{"formula": "amorphous In-Zn oxide (In:Zn = 1:5)", "case": "O atom (bonded to 1 In and 2 Zn; to 1 In and 3 Zn without the defect; 3.56 Å from the defect) at an O vacancy holding two H (charge 0; as two H on metals; the missing O was bonded to 3 In; nearest metals In at 2.0 Å, In at 2.3 Å, In at 2.8 Å, Zn at 3.5 Å and Zn at 3.6 Å)", "xc": "r2SCAN", "remark": "such values missed their lab check; a learned potential made the glass", "C_Q(¹⁷O) [MHz]": 4.03, "ηQ": 0.55}
{"formula": "beta-Ga2O3", "sg": "C2/m", "case": "gallium-site nickel, charge 0, spin 1/2, on the Ga site with 6 O at a mean 2.00 Å, about C1 symmetry, nucleus: Ni with 6 O at 1.89 to 2.12 Å, part of the defect and with the most spin", "xc": "DD-PBE0 on HSE06 geometries", "remark": "transition-metal guests' couplings missed their lab check; much of the isotropic part may be the PAW potential's error; the orbital term is left out, and may be large", "⁶¹Ni isotropic hyperfine coupling constant a_iso [MHz]": 57.7}
{"formula": "Si dangling orbital (•Si≡Ge2Si) in the near-interface region of HfO2/SiO2 on (001)-oriented Si0.75Ge0.25 strained to the Si lattice", "case": "0.6 Å into the Si0.75Ge0.25 from interface 4, the lower (001) face of Si0.75Ge0.25 against SiO2, total charge 0, reaction: Si-H → H in one of that atom's back bonds", "xc": "r2SCAN", "remark": "one path at one site in one model; the same calculation in HSE06 missed its lab check", "forward barrier height [eV]": 1.48, "reverse reaction barrier [eV]": 0.21, "energy of reaction (final minus initial state) [eV]": 1.27}
{"formula": "•Ga≡N3 defect near the interface of SiO2 on polar-face GaN", "case": "0.7 Å into the GaN from interface 1, the Ga face, (0001), of GaN against SiO2, total charge 0, reaction: Ga-H + HF → Ga-F + H2", "xc": "r2SCAN", "remark": "one path at one site in one model; the H2 is bound to the site; an end point may not be fully relaxed; more than one step, with one saddle converged; the path dips below its end; only H's modes are counted, with one too many at the saddle; not checked against measurements", "ZPE(TS) − ZPE(initial state), H isotope [eV]": -0.021, "zero-point energy correction to the forward activation energy, with deuterium [eV]": -0.015, "zero-point vibrational energy correction to the reverse activation barrier, ordinary hydrogen (¹H) [eV]": 0.057, "ZPE correction to the reverse activation energy (D) [eV]": 0.040, "ZPE(final state) − ZPE(initial state), H isotope [eV]": -0.078, "ZPE correction to ΔE_rxn with D in place of H [eV]": -0.055}
{"formula": "bare, unpassivated (110) RuAl", "case": "N atom (bonded to 2 C and Si) of intact adsorbed SiH(NMe2)3, surface coverage 1.00 nm⁻²", "xc": "r2SCAN on r2SCAN+rVV10 geometries", "remark": "at best metastable, as a reacted form is lower", "N Bader charge (ground state) [e]": -1.55}
{"formula": "gaseous Mn(MeCp)(CO)2⁻", "case": "doublet, anion of: dicarbonyl(methylcyclopentadienyl)manganese", "xc": "ωB97X-D3(BJ)", "center-to-ligand d_min(Mn–C) [Å]": 1.761, "longest Mn–C distance from the central atom to a ligand [Å]": 2.220, "angle subtended at Mn by two C atoms [deg]": 89, "smallest C-Mn-MeCp angle [degrees]": 135, "largest C-Mn-MeCp angle [degrees]": 136}
{"formula": "CN loss from CNC(CH2)NC* to give CH2CNC* and CN* on Ru(0001) with a pre-existing adlayer of 3.9 CN per nm²", "case": "simulation cell of 1.02 nm² in the surface plane", "xc": "harmonic transition-state theory on r2SCAN+rVV10//rev-vdW-DF2", "remark": "the same calculation in rev-vdW-DF2 missed its lab check on clean surfaces' barriers; the layer rearranges into a higher form than its reference, and a lower one may exist", "lg(k_fwd/s⁻¹) at 200 °C": 1.5, "lg(k_fwd/s⁻¹) at 300 °C": 3.7, "lg(k_fwd/s⁻¹) at 400 °C": 5.2, "log10(k_rev/s⁻¹) at 300 °C, per site at unit coverages": 7.5}
{"formula": "gaseous MnCp2", "case": "name: bis(cyclopentadienyl)manganese", "xc": "ωB97M-V//ωB97X-D3(BJ)", "Mn 3d AO contribution to the excess-electron MO (optimized anion) [%]": 78, "C 2p AO contribution to the excess-electron MO (optimized anion) [%]": 20, "root-mean-square radius of the excess electron's orbital at the optimized anion geometry [Å]": 1.4}
{"formula": "body-centered cubic Mo", "case": "germanium-vacancy complex, lowest-energy structure on the migration pathway", "xc": "r2SCAN", "remark": "the same calculation in PBEsol missed its lab check", "lowest eigenvalue of the elastic dipole tensor (positive for lattice expansion) [eV]": -13.0, "intermediate eigenvalue of the elastic dipole tensor (positive for lattice expansion) [eV]": -11.8, "P1 (elastic dipole principal values ordered P1 ≥ P2 ≥ P3, positive for dilatation of the crystal) [eV]": -11.8}
{"formula": "P substituting for Al at the coincidence interface of Al-terminated θ-CuAl2(001) with two sheets of graphene", "case": "one solute atom in 1.08 nm², cells matched 3:20 at the surfaces, in-plane twist 15°, graphene strains 3.5% and -0.4%", "xc": "rev-vdW-DF2", "remark": "not checked against measurements; an idealized interface, with no sites tried inside the graphene", "E_seg at the most stable segregation site, relative to a substitutional site in bulk CuAl2 (negative if bound) [eV]": -0.50}
{"formula": "(111) face of silicon capped with hydrogen atoms", "case": "reaction SiHSiH3(g) + H* → SiH2(SiH3)* (insertion in a surface bond) at a surface Si atom, 1.15 nm² slab cell", "xc": "r2SCAN+rVV10", "remark": "not checked against measurements; no saddle was found", "ΔE‡ (from the start of the path) [eV]": 0.00}
{"formula": "isolated Ar⁰–Rb⁰ atom pair", "case": "state: lowest found, energy reference: free atoms", "xc": "scalar-relativistic ωB97M-V", "remark": "not checked against measurements", "interaction energy at a separation of 1.8 Å [eV]": 10.87, "interaction energy at a separation of 2 Å [eV]": 5.676, "interaction energy at a separation of 2.2 Å [eV]": 2.902, "interaction energy at a separation of 2.4 Å [eV]": 1.460, "interaction energy at a separation of 2.6 Å [eV]": 0.729, "interaction energy at a separation of 2.8 Å [eV]": 0.368}
{"formula": "InGaZnO4 (amorphous)", "case": "O atom (bonded to 3 Ga; 3.84 Å from the defect) at an O vacancy holding one H (charge +1; as H on metal; the missing O was bonded to 3 In and 1 Ga; nearest metals In at 2.2 Å, Ga at 2.3 Å, In at 2.3 Å, In at 2.7 Å and Ga at 3.6 Å)", "xc": "HSE06 on r2SCAN geometries", "remark": "such values missed their lab check; a learned potential made the glass", "C_Q(¹⁷O) [MHz]": 6.49}
{"formula": "Cu(111) with an adatom", "case": "reaction CuCl2(PMe3)* → CuCl2(PMe3)(g) at the added Cu atom (originally bonded to 3 Cu), 1.37 nm² cell", "xc": "RPBE//r2SCAN+rVV10", "remark": "not checked against measurements; a ligand lies nearer to the terrace than to the adatom; a state may be metastable", "energy change on desorption of the etch product [eV]": 1.08}
{"formula": "pristine (100) surface of TiN", "case": "reaction MoO2Cl2 → MoO2Cl* + Cl* at a full inhibitor layer of trichloro(propyl)silane (bound by Si(nPr)Cl3 → SiC3H7Cl2* + Cl*; 1.7 per nm²), less one molecule per cell,, lateral cell area: 1.78 nm²", "xc": "rev-vdW-DF2//r2SCAN+rVV10", "remark": "not checked against measurements; its electronic state is in doubt", "transition-state energy referenced to the reactants at infinite separation [eV]": -2.60, "transition-state energy relative to the adsorbed state [eV]": 1.06, "ΔE‡ shift of the TS level by the inhibitor (inhibited − uninhibited, best site on each) [eV]": 0.65, "ΔE, separated reactants → adsorbed products [eV]": -2.75}
{"formula": "amorphous In-Ga-Zn oxide (In:Ga:Zn = 2:2:1)", "case": "O atom (bonded to 1 In, 1 Ga and 1 Zn at 1.84 to 2.14 Å), defect-free, quenched sample 2", "xc": "r2SCAN with semicore states", "remark": "such values missed their lab check; a learned potential made the glass", "C_Q(¹⁷O) [MHz]": 4.65}
{"formula": "HfO2 (amorphous, 6.7 surface OH per nm²)", "case": "surface Hf atom (bonded to 6 O, and to N of the adsorbate; 3.2 Å below the adsorbate-free surface's top heavy atom) beside intact adsorbed NH3, surface coverage 0.84 nm⁻²", "xc": "r2SCAN ΔSCF on r2SCAN+rVV10 geometries", "remark": "its lab check passed, but had no case like this; one small patch, and a learned potential made the glass; less sure for a transition metal in a compound", "binding energy offset of the hafnium 4f7/2 photoemission peak from the substrate's own peak [eV]": 0.24, "initial-state term of ΔEB(Hf 4f7/2) relative to the substrate line [eV]": 0.13, "screening component of the substrate-referenced hafnium 4f7/2 binding-energy shift [eV]": 0.11}
{"formula": "the reaction AlHF* → AlH* + F* on Al/Ni-terminated NiAl(110)", "xc": "harmonic transition-state theory on r2SCAN+rVV10//rev-vdW-DF2", "remark": "the same calculation in rev-vdW-DF2 missed its lab check on barriers", "lg(k_fwd/s⁻¹) at 200 °C": 2.3, "lg(k_fwd/s⁻¹) at 300 °C": 4.1, "lg(k_fwd/s⁻¹) at 400 °C": 5.4, "log10(k_rev/s⁻¹) at 300 °C, per site at unit coverages": 12.4}
{"formula": "isolated H⁰–Mg⁰ atom pair", "case": "state: lowest found, energy reference: free atoms", "xc": "scalar-relativistic CCSD(T)", "remark": "not checked against measurements", "interaction energy at a separation of 0.05 Å [eV]": 2541.2, "interaction energy at a separation of 0.07 Å [eV]": 1641.2, "interaction energy at a separation of 0.1 Å [eV]": 997.6, "interaction energy at a separation of 0.125 Å [eV]": 710.8, "interaction energy at a separation of 0.15 Å [eV]": 527.0, "interaction energy at a separation of 0.2 Å [eV]": 312.7}
{"formula": "unsupported (100) nanosheet comprising 6 cationic layers of m-Hf0.5Zr0.5O2 (P21/c)", "case": "Hf/Zr alternating plane by plane, lateral cell relaxed, areas of the unrelaxed cut, unpassivated", "xc": "r2SCAN+rVV10", "remark": "not checked against measurements; the k-mesh can miss a band edge", "depth of the bulk conduction band minimum below the mean vacuum level of the two faces [eV]": 3.58}
{"formula": "near-interface As dangling-bond trap with Al, Ga and In back bonds (one of each) for Al2O3 on As-terminated In0.5Ga0.5As(001)", "case": "1.0 Å into the In0.5Ga0.5As from interface 2, the lower As-terminated (001) face of In0.5Ga0.5As against Al2O3, total charge +1, reaction: As-H + H in a bond of the channel → bare As + H2", "xc": "r2SCAN", "remark": "one path at one site in one model; the bonds that change differ from those named; more than one step, with one saddle converged; not checked against measurements", "forward barrier height [eV]": 1.99, "reverse reaction barrier [eV]": 0.73}
{"formula": "wurtzite AlN (0001) slab model (space group P63mc, 6 cation layers, no substrate)", "case": "2×2 cell (33 Å²), adsorbed ion pairs at 4 per cell, Cl⁻ on the positive face, H⁺ on the negative face", "xc": "r2SCAN+rVV10", "remark": "not checked against measurements", "average bond length in cation layer 1 from the positive polar surface [Å]": 2.128, "average bond length in cation layer 2 from the positive polar surface [Å]": 1.892, "average bond length in cation layer 3 from the positive polar surface [Å]": 1.893, "average bond length in cation layer 4 from the positive polar surface [Å]": 1.893, "average bond length in cation layer 5 from the positive polar surface [Å]": 1.894, "average bond length in cation layer 6 from the positive polar surface [Å]": 1.881}
{"formula": "Si–H bond cleavage in SiH2F-H by OH⁻ in aqueous solution", "case": "microsolvated by 3 extra waters, 1 mol/L etchant, associative route", "xc": "ωB97M-V/SMD//B3LYP-D4", "remark": "this method missed its lab check", "electronic energy of the pre-reaction complex with respect to the separated reactants [kJ/mol]": -15.0, "electronic energy of the intermediate (IM, adduct) relative to the separated-reactant asymptote [kJ/mol]": -87.7, "electronic energy of the second transition state relative to the separated reactants (Si-H breaks and 2 H transfers) [kJ/mol]": -19.7, "electronic energy change from the isolated reactants to the product complex [kJ/mol]": -137.0}
{"formula": "a parallel bilayer of BN sliding from Ab Bc to Ab Ca stacking", "case": "at +4% biaxial strain, sites lettered from the bottom, anions in capitals", "xc": "r2SCAN+rVV10", "remark": "not checked against measurements", "maximum interlayer shear stress [MPa]": 306, "single-layer 2D elastic constant C11 [N/m]": 232.9, "single-layer 2D elastic constant C12 [N/m]": 25.3}
{"formula": "low-cristobalite SiO2(101) carrying 4.9 single silanol (≡Si–OH) sites per nm²", "case": "etch step (*CH2)(*O)2SiF + HF(g) → (*CH2)(*O)SiF2 + *OH (HF breaking the Si-O back bond; CH2 in place of one of the site's O neighbours), periodic slab with a lateral area of 1.63 nm²", "xc": "r2SCAN+rVV10", "Si-F distance at the transition state (a bond that the reaction forms) [Å]": 1.92, "O-H distance at the transition state (a bond that the reaction forms) [Å]": 1.08, "fluorine–hydrogen separation in the transition state for the bond that breaks [Å]": 1.31, "silicon–oxygen separation in the transition state for the bond that breaks [Å]": 1.77, "lower limit on the imaginary-mode frequency νi at the saddle point [cm⁻¹]": 399}
{"formula": "hydrolysis of the Si–N bond in the silicon nitride cluster model SiF3-N(SiH3)2 by water in aqueous solution", "case": "microsolvated by 3 additional waters, in pure water, associative channel", "xc": "ωB97M-V/C-PCM//B3LYP-D4", "remark": "this method missed its lab check; ωB97M-V's Si-N barriers are far below those from measured etch rates", "Gibbs energy of activation at 25 °C taken as the largest increase from the reactants or any preceding minimum [kJ/mol]": 42.5, "log10 of the per-bond transition state theory rate in s⁻¹ at 25 °C in pure H2O": 5.4}
{"formula": "AlMe3 adsorbed on fluorinated α-Al2O3(0001), with 15.3 bridging F per nm²", "case": "coverage 0.73 × 10¹⁴ cm⁻², molecular state", "xc": "rev-vdW-DF2//r2SCAN+rVV10", "remark": "not checked against measurements", "ΔE_ads relative to ½ Al2(CH3)6(g) [eV]": 0.10}
{"formula": "the 180° domain wall on (31-40) in wurtzite CdS", "case": "an IDB* with a kink every 3½ cells, whose step moves those kinks, at -3% biaxial strain across the polar axis", "xc": "r2SCAN+rVV10", "remark": "this method missed its lab check", "expansion perpendicular to the domain wall [pm]": 13}
{"formula": "elementary step C2H5* + O* → C2H4* + OH* on Ni(111)", "xc": "optB88-vdW//rev-vdW-DF2", "remark": "the same calculation in rev-vdW-DF2 missed its lab check", "E_act vs. separately adsorbed reactants [eV]": 1.03}
{"formula": "gas-phase reaction SiMe3(OEt) → SiMe3 + OEt", "xc": "PBE0-D3(BJ)", "remark": "not checked against measurements", "bond dissociation enthalpy at 298 K [kJ/mol]": 459.3, "ΔS of reaction at T = 298 K and p = 1 bar [J/(mol K)]": 185}
{"formula": "gaseous SiF2(SMe)⁺", "case": "singlet, cation of: difluoro(methanethiolato)silicon", "xc": "ωB97X-D3(BJ)", "Hirshfeld charge on Si [e]": 0.82, "Hirshfeld (stockholder) charge of each F atom [e]": -0.09, "Hirshfeld charge on the methanethiolato ligand [e]": 0.36}
{"formula": "beta-Si3N4", "sg": "P63/m", "case": "interstitial C, charge +4, Cs symmetry, local vibrational mode: the highest of 2, mainly a stretch of N-C", "xc": "r2SCAN", "kinetic energy distribution (KED) fraction for the C atom in the defect": 0.66, "normalized kinetic energy distribution (KED) weight in the mode for a neighboring N atom 1.33 Å away from the defect's C": 0.25, "kinetic energy distribution (KED) fraction for the more strongly contributing of 2 N atoms located 1.38 Å from the defect C": 0.02, "fractional contribution to the mode's kinetic energy from the smaller contributor of 2 nitrogen atoms 1.38 Å from the defect's carbon": 0.02, "angle between the c axis and the displacement of the defect C atom [deg]": 90}